Simulation summary

We ran r2SCAN meta-GGA on the (114) face of orthorhombic Ge4 La1 Y2 (space group Immm) and found that its work function φ is 3.47 eV. When monoclinic C1 Hf3 S3 (space group P2<sub>1</sub>/m) is calculated with r2SCAN meta-GGA, the volume is 17.7 A^3/atom. When K5Se3 (space group I4/m) is calculated with r2SCAN+rVV10, the density is 2.93 g/cm^3, the decomposition energy (negative if stable) is -11 meV atom⁻¹ and the cohesive energy of the solid is 2.85 eV atom⁻¹. When monoclinic Br1 Er1 O3 Ti1 (space group C2/m) is calculated with r2SCAN meta-GGA, the formation energy is -3.31 eV atom⁻¹. When the (011) face of orthorhombic Co4 Ge4 Zr3 (space group Immm) is calculated with r2SCAN meta-GGA, the work function φ is 3.80 eV. We ran RPBE on the (110) face of orthorhombic ordered MnGa<sub>0.5</sub>Al<sub>0.5</sub> (space group Pmmm) and found that its H adsorption energy (RPBE) is -0.39 eV, its N adsorption energy (RPBE) is -0.46 eV and its hydrogen adsorption energy minus nitrogen adsorption energy calculated with the RPBE functional is 0.065 eV. When hexagonal Sb1 Te26 Zr27 (space group P-6m2) (spin polarization neglected) is calculated with r2SCAN meta-GGA, the volume is 24.3 A^3/atom. When tetragonal samarium oxyiodide (SmOI) (space group P4/nmm) is calculated with r2SCAN+rVV10 (remark: 4f moments left out), the total magnetic moment per atom is 0.00 μB/atom. We ran r2SCAN meta-GGA on the (110) face of monoclinic B1 Ba1 Na1 O3 (space group C2/m) and found that its surface energy σ is 0.73 J/m2. When In8SnSi7O28 (space group Cm) is calculated with B3LYP, the density is 5.03 g/cm^3 and the decomposition energy (negative if stable) is 29 meV atom⁻¹. We ran r2SCAN meta-GGA on trigonal Al2 Ir1 O6 (space group P321) and found that its formation energy is -2.10 eV atom⁻¹. When Ge on O's site in moganite (SiO2) (space group C2/c) is calculated with the study of a defect (r2SCAN, against HSE06's band edges), the defect formation energy E<sub>f</sub> (E<sub>F</sub> at midgap, most favorable chemical potentials) is 4.08 eV.